Calculated properties

monoclinic HfZrBr8 (#3) / DFT-HSE06 (remark: doubtful: it includes the strain energy of another functional's geometry) / enthalpy of mixing ΔH_mix from the P2/c end members ZrBr4 and HfBr4: 0.110 meV atom⁻¹